compound; space group; method; result
SrCuO₂; Cmcm, orthorhombic; r2SCAN+U with independent particles and r2SCAN+U's gap; "IPA optical dielectric constant 5.24; α at λ = 589 nm 33.61 per μm; theoretical maximum solar cell efficiency for a film 50 nm thick 17.9 %"
BaCuO2; Cmcm; r2SCAN+U with independent particles and r2SCAN+U's gap; "IPA optical dielectric constant 5.57; α at λ = 589 nm 43.85 per μm; theoretical maximum solar cell efficiency for a film 50 nm thick 20.1 %"
CaCu₃O₄; Pm-3n, cubic; r2SCAN+U with independent particles and r2SCAN+U's gap; "IPA optical dielectric constant 7.52; α at λ = 589 nm 23.94 per μm"
lithium vanadium disulfide; P6₃/mmc, hexagonal; r2SCAN+rVV10 with independent particles and HSE06's gap; "IPA optical dielectric constant 11.43; α at λ = 589 nm 35.81 per μm"